First-principles data

Within PBEsol+U, fluorite PrO$_2$ (at 12 GPa) is found to have a wavenumber of the lowest-lying optical phonon at the Brillouin zone centre (negative if imaginary) of 298.7 cm⁻¹.

Within GGA-PBEsol, ordered Cd$_{0.5}$Hg$_{0.5}$S (space group P$\bar{4}$m2) (+2% uniaxial strain along [110]) is found to have a wavenumber of the lowest-lying optical phonon at the Brillouin zone centre (negative if imaginary) of 34.55 cm⁻¹.

the scandium vanadium telluride Sc$_6$VTe$_2$ (space group P$\bar{6}$2m) was studied in MACE-MPA-0 (machine-learned potential), where its wavenumber of the lowest-lying optical phonon at the Brillouin zone centre (negative if imaginary) equals 77.20 cm⁻¹.

Within SevenNet-l3i5 (machine-learned potential), the magnesium scandium lutetium germanide MgScLuGe$_2$ (space group Cmmm) is found to have a wavenumber of the lowest-lying optical phonon at the Brillouin zone centre (negative if imaginary) of 67.65 cm⁻¹.

Within GGA-PBEsol, ScGaO3 (space group R32) is found to have a wavenumber of the lowest-lying optical phonon at the Brillouin zone centre (negative if imaginary) of 170.7 cm⁻¹, an average high-frequency dielectric constant of 4.646, a mean long-wavelength refractive index of 2.155 and a birefringence (n$_e$ − n$_o$) of -0.075.

α-titanium nitride bromide (-3% uniaxial strain along [001]) was studied in PBE+D3(BJ), where its wavenumber of the lowest-lying optical phonon at the Brillouin zone centre (negative if imaginary) equals 75.73 cm⁻¹.

titanium monosilicide (space group Cmmm) (+3% biaxial strain in the (001) plane) was studied in PET-OMAD-S (machine-learned potential), where its wavenumber of the lowest-lying optical phonon at the Brillouin zone centre (negative if imaginary) equals 182.1 cm⁻¹.

ordered GaP$_{0.25}$As$_{0.5}$Sb$_{0.25}$ (space group Pmm2) was studied in LDA, where its wavenumber of the lowest-lying optical phonon at the Brillouin zone centre (negative if imaginary) equals 51.44 cm⁻¹.